BaIr (Pnma, orthorhombic) / r2SCAN meta-GGA (remark: doubtful) / lattice parameter along the a axis: 9.046 Å / length of lattice vector c: 5.873 Å
Ga₂InY₅ (I4/mcm, tetragonal) / r2SCAN meta-GGA / lattice parameter along the a axis: 7.766 Å / length of lattice vector c: 14.33 Å
GaS (R3̄m, rhombohedral), ruthenium incorporated on the sulfur sublattice, 1 out of 14 / r2SCAN+rVV10 / lattice parameter along the a axis: 3.591 Å / length of lattice vector c: 22.13 Å / average bond length at the dopant site (3 nearest neighbors): 2.534 Å / relative change in volume per atom: -4.670 %
CdHg₄SSe₄ (Imm2, orthorhombic) / r2SCAN meta-GGA / lattice parameter along the a axis: 4.342 Å / lattice parameter b: 4.343 Å / length of lattice vector c: 30.43 Å
BaF₆Ir (R3̄m, rhombohedral), potassium incorporated on the barium sublattice, 1 out of 8 / r2SCAN meta-GGA / lattice parameter along the a axis: 7.498 Å / length of lattice vector c: 7.266 Å / average bond length at the dopant site (12 nearest neighbors): 2.893 Å / relative change in volume per atom: 0.291 %
CKN₆O₂ (P1̄, triclinic) / HSE06 hybrid DFT / lattice parameter along the a axis: 5.138 Å / lattice parameter b: 7.007 Å / length of lattice vector c: 8.623 Å / mass per unit volume: 2.013 g/cm³ / mean nearest-neighbor separation: 1.437 Å / shortest interatomic distance d_min: 1.231 Å
ordered InCl₀.₆I₀.₄ (C2/m, monoclinic) / HSE06 hybrid DFT / lattice parameter along the a axis: 16.58 Å / lattice parameter b: 4.761 Å / length of lattice vector c: 11.84 Å / mass per unit volume: 4.096 g/cm³ / mean nearest-neighbor separation: 3.140 Å / β angle of the conventional unit cell: 125.8 deg
BiBr₆CsLi₂ (R3̄, rhombohedral), nickel incorporated on the lithium sublattice, 1 out of 6 / DFT (PBEsol) / lattice parameter along the a axis: 6.906 Å / length of lattice vector c: 25.83 Å / average bond length at the dopant site (6 nearest neighbors): 2.603 Å / relative change in volume per atom: -0.627 %
BaI₆K₂Sn (R3, rhombohedral), calcium incorporated on the potassium sublattice (site 1 of 2), 1 out of 6 / r2SCAN meta-GGA / lattice parameter along the a axis: 8.657 Å / length of lattice vector c: 22.50 Å / average bond length at the dopant site (6 nearest neighbors): 3.183 Å / relative change in volume per atom: -0.952 %
F₅InMg (C2/c, monoclinic) / HSE06 hybrid DFT / lattice parameter along the a axis: 8.688 Å / lattice parameter b: 6.394 Å / length of lattice vector c: 7.321 Å
Co₂FeMnNi₄ (P4mm, tetragonal) / DFT (PBEsol) / lattice parameter along the a axis: 3.487 Å / length of lattice vector c: 6.995 Å
Cd₂HgMgTe₄ (Pm, monoclinic), chlorine incorporated on the tellurium sublattice (next to 1 Cd, 2 Hg and 1 Mg), 1 out of 16 / r2SCAN meta-GGA / lattice parameter along the a axis: 8.021 Å / lattice parameter b: 4.671 Å / length of lattice vector c: 7.995 Å / average bond length at the dopant site (4 nearest neighbors): 3.042 Å / relative change in volume per atom: 0.946 %
HfS₈TiZr₂ (Cm, monoclinic) / r2SCAN+D3(BJ) / lattice parameter along the a axis: 24.06 Å / lattice parameter b: 3.601 Å / length of lattice vector c: 6.234 Å
TaCr2 (Fd-3m) / r2SCAN meta-GGA / lattice parameter along the a axis: 6.894 Å [experiment: a = 6.961 Å (MgCu2 type (C15), low-temperature form, X-ray diffraction)]
AgCdCuGeSe₄ (I4̄, tetragonal), nickel incorporated on the silver sublattice, 1 out of 4 / r2SCAN meta-GGA / lattice parameter along the a axis: 5.881 Å / length of lattice vector c: 11.21 Å / average bond length at the dopant site (4 nearest neighbors): 2.410 Å / relative change in volume per atom: -1.789 %
Ag₃Al₃TiW (Pmmm, orthorhombic) / DFT (PBEsol) / lattice parameter along the a axis: 3.960 Å / lattice parameter b: 4.104 Å / length of lattice vector c: 7.841 Å / mass per unit volume: 8.291 g/cm³ / mean nearest-neighbor separation: 2.754 Å / mean nearest-neighbour (NN) distance of tungsten for a coordination number of 12: 2.802 Å
ordered HfS₁.₂Te₀.₈ (P3m1, trigonal), phosphorus incorporated on the sulfur sublattice (site 2 of 6), 1 out of 18 / r2SCAN+D3(BJ) / lattice parameter along the a axis: 3.750 Å / length of lattice vector c: 31.18 Å / average bond length at the dopant site (3 nearest neighbors): 2.551 Å / relative change in volume per atom: -0.519 %
α-Co (P6₃/mmc, hexagonal), vanadium substitutional, 1 out of 36 / DFT (PBEsol) (remark: doubtful) / lattice parameter along the a axis: 2.460 Å / length of lattice vector c: 3.968 Å / average bond length at the dopant site (12 nearest neighbors): 2.465 Å / relative change in volume per atom: 0.165 %
In₂O₆SnSr (R3, rhombohedral), antimony incorporated on the tin sublattice, 1 out of 4 / r2SCAN meta-GGA / lattice parameter along the a axis: 5.636 Å / length of lattice vector c: 14.95 Å / average bond length at the dopant site (6 nearest neighbors): 2.039 Å / relative change in volume per atom: 0.924 %
Al₃Ge₂O₁₄SbSr₃ (P321, trigonal) / r2SCAN meta-GGA / lattice parameter along the a axis: 8.311 Å / length of lattice vector c: 5.052 Å
BiC₄Y₈ (C2/m, monoclinic) / r2SCAN meta-GGA / lattice parameter along the a axis: 17.54 Å / lattice parameter b: 3.644 Å / length of lattice vector c: 11.95 Å
CuZnP2O7 (C2), As substituting for O (site 1 of 4), 1 in 28 / r2SCAN meta-GGA / lattice parameter along the a axis: 7.167 Å / lattice parameter b: 8.231 Å / length of lattice vector c: 4.543 Å / average bond length at the dopant site (2 nearest neighbors): 2.283 Å / relative change in volume per atom: 6.186 %
AgLa₂Pt₃Sn₄ (P4̄m2, tetragonal) / r2SCAN meta-GGA / lattice parameter along the a axis: 4.619 Å / length of lattice vector c: 10.81 Å
AlAu₂U (Pnma, orthorhombic), niobium incorporated on the uranium sublattice, 1 out of 8 / DFT (PBEsol) (remark: not the ground state) / lattice parameter along the a axis: 8.468 Å / lattice parameter b: 6.745 Å / length of lattice vector c: 5.386 Å / average bond length at the dopant site (13 nearest neighbors): 3.092 Å / relative change in volume per atom: -1.577 %